Simulation summary

Q: What does HSE06 on r²SCAN geometries give for I-doped SnO2 (P42/mnm, 2.08% of O sites substituted, 1.1×10²¹ cm⁻³) (periodic array of neutral dopants, at the undoped r2SCAN lattice, site symmetry m, no spin-orbit coupling) (remark: not checked against measurements; another form is close in energy, and other methods may prefer it)?
A: The Fermi level above the conduction band edge (undoped host with as many electrons in jellium) is 1.356 eV.

Task: estimate the TASK on r²SCAN geometries result for InGaZnO4 in the R3m structure with 11.1% Ce occupancy of the Zn positions (dopant density 1.4×10²¹ cm⁻³) (crystal with Ga and Zn in separate layers, periodic array of neutral dopants, at the undoped r2SCAN lattice, no spin-orbit coupling) (remark: not checked against measurements).
Answer: Fermi level above the conduction band edge (undoped host with as many electrons in jellium) 1.261 eV

Task: estimate the LAK on r²SCAN+rVV10 geometries result for HfS2(P-3m1):Cl_S 1.04%, 3.1×10²⁰ cm⁻³ (bulk layered crystal, periodic array of neutral dopants, at the undoped r2SCAN+rVV10 lattice, no spin-orbit coupling) (remark: not checked against measurements).
Answer: Fermi level above the conduction band edge (undoped host with as many electrons in jellium) 0.072 eV

Task: estimate the TASK on r²SCAN geometries result for In-doped MgZnO2 (Pmc2₁) with 3.12% of the Mg sites replaced by In (6.6×10²⁰ cm⁻³) (ordered alloy, periodic array of neutral dopants, at the undoped r2SCAN lattice, no spin-orbit coupling) (remark: not checked against measurements).
Answer: Fermi level above the conduction band edge (undoped host with as many electrons in jellium) 0.691 eV

Q: What does r2SCAN give for BP (F-43m) with C on 6.25% of the B sites (2.7×10²¹ cm⁻³) (periodic array of neutral dopants, at the undoped r2SCAN lattice, no spin-orbit coupling) (remark: not checked against measurements; the Fermi level is uncertain)?
A: The Fermi level above the conduction band edge is 0.452 eV.

Q: What does HSE06 on r²SCAN geometries give for heavily iodine-doped β-Ga2O3 (C2/m) with dopants occupying 5.56% of the oxygen sites (3.2×10²¹ atoms/cm³) (periodic array of neutral dopants, site beside 3 Ga (1 of them tetrahedral), at the undoped r2SCAN lattice, no spin-orbit coupling) (remark: not checked against measurements)?
A: The Fermi level above the conduction band edge is 1.818 eV.

Q: What does LAK on r²SCAN geometries give for substitutionally F-doped MgZnO2 (Pmc21, 3.12% of O sites, 1.3×10²¹ cm⁻³) (ordered alloy, periodic array of neutral dopants, site beside 2 Mg and 2 Zn, at the undoped r2SCAN lattice, site symmetry m, no spin-orbit coupling) (remark: not checked against measurements; another form is close in energy, and other methods may prefer it)?
A: The Fermi level above the conduction band edge is 1.053 eV.

Task: estimate the TASK on r²SCAN geometries result for GaSb (F-43m) with Si replacing 3.12% of the Ga atoms (5.5×10²⁰ cm⁻³) (periodic array of neutral dopants, at the undoped r2SCAN+rVV10 lattice, no spin-orbit coupling) (remark: not checked against measurements; the sampled k-points may miss some valleys).
Answer: Fermi level above the conduction band edge 0.506 eV

Task: estimate the LAK on r²SCAN geometries result for GaSb (F-43m) with S on 1.56% of the Sb sites (2.7×10²⁰ cm⁻³) (periodic array of neutral dopants, at the undoped r2SCAN+rVV10 lattice, no spin-orbit coupling) (remark: not checked against measurements; the sampled k-points may miss some valleys).
Answer: Fermi level above the conduction band edge (undoped host with as many electrons in jellium) 0.348 eV

Task: estimate the TASK on r²SCAN geometries result for AlP (F-43m) with Te replacing 1.56% of the P atoms (3.8×10²⁰ cm⁻³) (periodic array of neutral dopants, at the undoped r2SCAN lattice, no spin-orbit coupling) (remark: not checked against measurements).
Answer: Fermi level above the conduction band edge (undoped host with as many electrons in rigid bands) 0.245 eV and density of states at the Fermi level (undoped host with as many electrons in rigid bands) 2.5e+21 per eV per cm³

Task: estimate the TASK on r²SCAN geometries result for InSb (F-43m) with Si replacing 1.56% of the In atoms (2.3×10²⁰ cm⁻³) (periodic array of neutral dopants, at the undoped r2SCAN+rVV10 lattice, no spin-orbit coupling) (remark: not checked against measurements; the sampled k-points may miss some valleys).
Answer: Fermi level above the conduction band edge 0.931 eV

Q: What does HSE06 on r²SCAN+rVV10 geometries give for 2H-WSe2 (P63/mmc) doped on the Se site to Br/(Br + Se) = 6.25% (2.0×10²¹ cm⁻³) (bulk layered crystal, periodic array of neutral dopants, at the undoped r2SCAN+rVV10 lattice, no spin-orbit coupling) (remark: not checked against measurements; the sampled k-points may miss some valleys)?
A: The Fermi level above the conduction band edge (undoped host with as many electrons in jellium) is 0.314 eV.

Task: estimate the LAK on r²SCAN geometries result for InN:C (P6_3mc, N_C = 8.9×10²⁰ cm⁻³, substitutional on 2.78% of the In sublattice) (periodic array of neutral dopants, at the undoped r2SCAN lattice, site symmetry m, no spin-orbit coupling) (remark: not checked against measurements).
Answer: Fermi level above the conduction band edge (undoped host with as many electrons in rigid bands) 1.516 eV and density of states at the Fermi level (undoped host with as many electrons in rigid bands) 1.6e+21 per eV per cm³

Q: What does HSE06 on r²SCAN geometries give for α-Ga2O3 (R-3c) with Cl on 2.08% of the O sites (1.3×10²¹ cm⁻³) (periodic array of neutral dopants, at the undoped r2SCAN lattice, no spin-orbit coupling) (remark: not checked against measurements)?
A: The Fermi level above the conduction band edge (undoped host with as many electrons in rigid bands) is 1.294 eV and the density of states at the Fermi level (undoped host with as many electrons in rigid bands) is 1.9e+21 per eV per cm³.

Q: What does r2SCAN give for Ge-doped InN (P63mc, 6.25% of In sites substituted, 2.0×10²¹ cm⁻³) (periodic array of neutral dopants, at the undoped r2SCAN lattice, no spin-orbit coupling) (remark: not checked against measurements)?
A: The Fermi level above the conduction band edge (undoped host with as many electrons in rigid bands) is 2.065 eV and the density of states at the Fermi level (undoped host with as many electrons in rigid bands) is 3e+21 per eV per cm³.

Task: estimate the LAK on r²SCAN geometries result for rhombohedral (R3m) InGaZnO4 in which 6.25% of the Zn is replaced by Sc ([Sc] = 7.7×10²⁰ cm⁻³) (crystal with Ga and Zn in separate layers, periodic array of neutral dopants, at the undoped r2SCAN lattice, no spin-orbit coupling) (remark: not checked against measurements).
Answer: Fermi level above the conduction band edge 0.953 eV